First-principles data

At the r²SCAN+rVV10 level, a shorted capacitor of wurtzite Al0.67Sc0.33N (0001) between Pt(111) electrodes (8 cation planes thick, ordered alloy with zigzag chains of the rarer cation, fcc Pt strained to fit the film, abrupt single-domain model, polarized from bottom to top, with one added N atom in the top electrode, one per 55 Å², neutral cell, planes counted from the interface that the polarization points away from) (remark: not checked against measurements) shows a LDOS at E_F (cation plane 7) of 0.0056 per eV per cation and a LDOS at E_F (cation plane 8) of 0.016 per eV per cation.
At the r2SCAN level, a (110) slab of ZrN (Fm-3m, no. 225) (16.2 Å slab, with a stepped cut in a cell of 4.59 × 6.49 Å, for the Zr atom 1.54 Å below the outermost atom) (remark: r2SCAN probably overstates the clean faces' magnetism) shows a Bader charge of 1.78 e, a nearest Zr–N separation of 2.2 Å and an atomic magnetic moment of 0.08 Bohr magnetons.
According to r²SCAN ΔSCF, a substitutional Pt dopant neighboring a substitutional Ga dopant in c-Si (charge -1, atom: Si with 3 Si at 2.32 to 2.36 Å and 1 Pt at 2.33 Å, 2.3 Å from the defect) (remark: such values missed their lab check; the ground state's spin is unsure; one k-point can split like atoms by about 0.3 eV; the frozen core may make Si's shifts 10 to 20% too large) has a Si 2p core-level binding energy shift from the defect-free crystal of -0.93 eV, a Si 2p initial-state CLS vs. defect-free bulk of -0.88 eV and a final-state contribution to the Si 2p core-level shift relative to the perfect crystal of -0.05 eV.
According to r²SCAN on HSE06 geometries, a substitutional Zn impurity at the Ga site neighboring a substitutional Ge impurity at the Ga site in beta-Ga2O3 (C2/m, no. 12) (charge +1, spin 1/2, on the Ga site with 4 O at a mean 1.84 Å and the Ga site with 4 O at a mean 1.84 Å, about C1 symmetry, nucleus: Ga with 6 O at 1.93 to 2.07 Å, 2.03 Å from the atom with the most spin) (remark: the sign means little, as η is near 1) has a ⁶⁹Ga nuclear quadrupole coupling eQV_zz/h of 10.5 MHz.
At the B3LYP-D4/C-PCM level, the HF2⁻-induced splitting of the Si–N bond of the water-solvated silicon nitride cluster Si(OH)3-NHSiH3 (no further explicit waters, etchant at 1 mol/L, associative path) (remark: this method missed its lab check; with so few waters the barrier may be far off; ωB97M-V's Si-N barriers are far below those from measured etch rates) shows a rise in G at 25 °C evaluated between the same two points as the ωB97M-V barrier of 57.9 kJ/mol.
At the r²SCAN+rVV10 level, the Pt(111)/Pca2_1-Hf0.5Zr0.5O2(111)/Pt(111) junction in short circuit (6 cation planes thick, ordered alloy, fcc Pt strained to fit the film, abrupt single-domain model, polarization counted from cubic fluorite, with 1/2 O removed for each outermost cation at its top interface, polarized away from the top interface, planes counted from the interface that the polarization points away from) (remark: not checked against measurements) shows an average Bader charge of the cations in cation plane 1 of 2.52 e, an average Bader charge of the cations in cation plane 2 of 2.67 e, an average Bader charge of the cations in cation plane 3 of 2.67 e, an average Bader charge of the cations in cation plane 4 of 2.67 e, an average Bader charge of the cations in cation plane 5 of 2.67 e and an average Bader charge of the cations in cation plane 6 of 2.57 e.
At the r²SCAN+rVV10 level, the reaction Si-C + H2S → Si-SH + H-C of one molecule with one Si-C bond in silicon oxycarbide (amorphous, 9 at% C, 0 at% H, model formula Si42C10O64) (at one 1.89 Å bond picked as typical, with the attacked Si bonded to 2 O and 2 C, and the leaving C to 4 Si at angles of 82°, 112° and 120° to the bond) (remark: this method missed its lab check on reaction energies; the glass is a bond-switching model) shows an energy of the product minus that of the free molecule plus the empty glass of 1.50 eV.
According to LAK on r²SCAN geometries, an O atom (bonded to 2 In, 1 Ga and 1 Zn; 2.69 Å from the defect) at an O vacancy holding one H (charge -1; as H on metal; the missing O was bonded to 1 In, 1 Ga and 1 Zn; nearest metals In at 1.8 Å, Zn at 2.1 Å, Ga at 2.3 Å, In at 3.2 Å and In at 3.3 Å) in amorphous InGaZnO_x (In/Ga/Zn molar ratio 2/3/1) (remark: such values missed their lab check; a learned potential made the glass; it may ionize in a larger cell; metals trap two of the electrons, and in HSE06 such forms are almost never as stable as charge +1; includes a lasting rearrangement of the glass) has a ¹⁷O C_Q of -2.42 MHz.
At the LDA on r²SCAN+rVV10 geometries level, a free-standing (100) slab of polar orthorhombic (Pca21) HfO2 with 6 cation layers (polar axis c, with 2 × (O added as a peroxide) on each face per 25 Å² cell) (remark: not checked against measurements; the bare film is only metastable) shows a reaction energy per O added to the bare film as a peroxide from O2 (negative if favourable) of -0.053 eV.
At the r²SCAN+rVV10 level, the band of the in-plane vibration of H bonded to three Ru (2 modes per cell) at the reacting site after the step Et* → CH2=CH2* + H* (earlier: Et is adsorbed alone) on bare Ru(0001) surface (1.0 nm² cell) (remark: such values missed their lab check in r2SCAN+rVV10; the product may have lower forms) shows a harmonic vibrational frequency of the band's lowest mode of 852 cm⁻¹ and an upper end of the band's harmonic frequency range of 875 cm⁻¹.
At the HSE06 level, a tellurium–cadmium divacancy in sphalerite-type CdTe (in its lowest form at each charge) (remark: not checked against measurements) shows a (+2/0) charge transition level above the VBM of 0.11 eV, a d(E_T − E_V)/dp, +2/0 level of -97 meV/GPa and a ∂(E_CBM − ε(+2/0))/∂P of 183 meV/GPa.
According to PBEsol, a Ta monomer at a close-packed step on V(110) (remark: the same calculation in r2SCAN+rVV10 missed its lab check on metal adatoms; the adatom is metastable, as it's lower once it enters or rearranges the surface) has a ΔE_ads at the bottom of the step, from the free atom (negative for exothermic adsorption) of -8.456 eV.